Computed values

DFT-r2SCAN gives Ni in fcc Cu at the Σ = 11 symmetric tilt boundary, GB plane (113), rotation axis [1-10] (most open Cu substitutional site, solute coverage 1/0.85 nm⁻²) (remark: this method missed its lab check) a segregation energy from a substitutional site in bulk Cu (negative if bound) of 0.10 eV.